Calculated properties

## diethylzinc (DEZ) adsorbed on the bare GaP(110) surface, coverage 0.80 per nm², reacted: split into ZnC2H5 (on P) and C2H5 (on Ga), 1 Zn-C bond opened
r2SCAN+rVV10 results
remark: this method missed its lab check; other products may be lower
reactive adsorption energy from the gas (negative if exothermic): -1.80 eV

## HBr adsorbed on bare TaC(100), coverage 0.78 per nm², reacted: split into Br (on Ta) and H (on Ta), 1 Br-H bond opened
rev-vdW-DF2 results
remark: the same calculation in r2SCAN+rVV10 missed its lab check
reactive adsorption energy from the gas (negative if exothermic): -1.67 eV

## GaMe3 adsorbed on β-Si3N4(0001) with 6.0 Cl and 6.0 NH per nm², coverage 0.67 per nm², reacted: split into GaC2H6Cl (with Cl from the surface, unbound) and CH3 (on Si), 1 Ga-C bond opened
rev-vdW-DF2//r2SCAN+rVV10 results
remark: not checked against measurements; other products may be lower
reactive adsorption energy from the gas (negative if exothermic): -0.96 eV

## Zn(C2H5)2 adsorbate on the bare Re(0001) surface, coverage 0.95 per nm², reacted: split into ZnC2H5 (on Re) and C2H5 (on Re), 1 Zn-C bond opened
r2SCAN+rVV10 results
remark: this method missed its lab check
reactive adsorption energy from the gas (negative if exothermic): -2.93 eV